DFT results

Formula  Space group  System  Theory  Remark  Result
a vacancy of S beside a vacancy of S across the layer in free-standing monolayer 1T-PtS2  -  -  dielectric-dependent range-separated hybrid r²SCAN  such values missed their lab check  (0/+) charge transition level above the VBM 0.91 eV; (0/+) charge transition level below the CBM 2.25 eV; (+1/0) charge transition level relative to the vacuum level -6.35 eV; (−/0) charge transition level above the VBM 2.11 eV; (−/0) charge transition level below the CBM 1.05 eV; (0/-1) charge transition level relative to the vacuum level -5.15 eV
Rh  Fm-3m, no. 225  surface step with line direction [010] on the (100) plane, unreconstructed, one layer high  RPBE on rescaled PBEsol geometries  the same calculation in r2SCAN+rVV10 missed its lab check  step energy anisotropy β(this step)/β(step ∥ [011]) 1.50; isolated-step energy per unit length (extrapolated from terrace widths of 5.7 to 13.2 Å) 90.3 meV/Å
gas-phase reaction SnCl4(C2H4) → SnCl4 + C2H4  -  -  PBE0-D3(BJ)  not checked against measurements; a ligand is only loosely held  reaction enthalpy for bond cleavage at 298 K 10.1 kJ mol⁻¹; reaction entropy ΔSr (298 K, 1 bar) 106 J/(mol K)
Cl at the coincidence interface of Mo(110) with Ti(0001)  -  one solute atom per 1.05 nm², matched at 15:14 surface cells, rotated by 0.4°, Ti strained by 1.4% and -0.6%  r2SCAN meta-GGA  not checked against measurements; an idealized interface, with no sites tried inside the Ti; the partner has distorted; a lower, rearranged form isn't counted; the host has moments that may be an artifact  impurity segregation energy at the cleaved Ti surface with respect to a substitutional site in the Mo bulk (negative values favour segregation) -7.05 eV